Computed values

- TiMoAl [F-43m]: r2SCAN meta-GGA calculated bandgap 0.00 eV
- InGaAlAs3 [P3m1]: DFT (PBE) calculated bandgap 0.23 eV
- NdGa [Cmcm], under biaxial strain of +2% in the (010) plane, other dimensions fixed: DFT (PBE) calculated bandgap 0.00 eV
- HgMgSe2 [P63mc]: DFT (PBEsol) calculated bandgap 0.22 eV
- GeSn2 [P-3m1], under 4.5 GPa pressure: DFT (PBEsol) calculated bandgap 0.00 eV
- TaNbO5 [I4mm]: DFT-LDA calculated bandgap 1.22 eV
- Y2TaNbO8 [P2]: r2SCAN meta-GGA calculated bandgap 3.98 eV
- Ir3ZnN [Pm-3m]: HSEsol calculated bandgap 0.00 eV